{"formula": "PtNiPb₂O₆", "sg": "R3", "xc": "PBEsol", "remark": "doubtful", "formation energy from the elements [eV per atom]": -0.84}
{"formula": "AgAlSiS₄", "sg": "C2", "xc": "r2SCAN", "formation energy from the elements [eV per atom]": -0.80}
{"formula": "Ca₂Co₃NiSi₄", "sg": "C222", "xc": "BEEF-vdW", "remark": "doubtful: it includes the strain energy of another functional's geometry", "formation energy from the elements [eV per atom]": -0.56}
{"formula": "TlLuTe₂", "sg": "P6₃/mmc", "xc": "BEEF-vdW", "formation energy from the elements [eV per atom]": -0.99}
{"formula": "RbHg₂ScTe₄", "sg": "I222", "xc": "LDA", "formation energy from the elements [eV per atom]": -0.56}
{"formula": "XeF₂", "sg": "Fm3̄m", "observed": "XeF2 (solid, I4/mmm): formation enthalpy = -164 kJ/mol (298 K)", "xc": "r2SCAN+D4", "remark": "doubtful: a missing or small moment may come from starting with too little spin, or none", "formation energy from the elements [eV per atom]": 0.28}
{"formula": "FeCo₂Ir₂ZnGa₂", "sg": "P4mm", "xc": "PBEsol", "formation energy from the elements [eV per atom]": -0.26}
{"formula": "Co4PtNi", "sg": "P-6m2", "xc": "MACE-MPA-0 (machine-learned potential)", "formation energy from the elements [eV per atom]": 0.04}
{"formula": "Ru4Ga", "sg": "I4/m", "xc": "PBEsol", "formation energy from the elements [eV per atom]": 0.02}
{"formula": "Ir₄AgGa₃", "sg": "P4/mmm", "xc": "PET-MAD-S 1.6 (machine-learned potential)", "formation energy from the elements [eV per atom]": -0.19}
{"formula": "Hf₅Bi₄", "sg": "I4/m", "xc": "BEEF-vdW", "formation energy from the elements [eV per atom]": -0.10}
{"formula": "GaAlN2", "sg": "Pmm2", "xc": "r2SCAN", "formation energy from the elements [eV per atom]": -1.17}